{"compound": "3C-SiC", "space_group": "F-43m", "system": "C-site Mn, q = +2, 3 unpaired spins, Mn relaxed into an interstitial-vacancy-like geometry", "method": "HSE06 (partly with r²SCAN force constants) + T-matrix", "remark": "not checked against measurements; the defect's scattering is probably a little low; a charged defect's resonance can depend on the cell's size; leaves out scattering by the defect's spin or reorientation; from a small supercell, whose images affect the defect strongly", "minimum resonant phonon-scattering frequency, sharp or broad, from the phase shifts δ(ω) [THz]": 4.1}
{"compound": "cubic diamond (carbon)", "system": "boron interstitial (Bᵢ), neutral, 1 unpaired electron", "method": "r²SCAN + T-matrix", "remark": "not checked against measurements; leaves out scattering by the defect's spin or reorientation", "minimum resonant phonon-scattering frequency, sharp or broad, from the phase shifts δ(ω) [THz]": 11}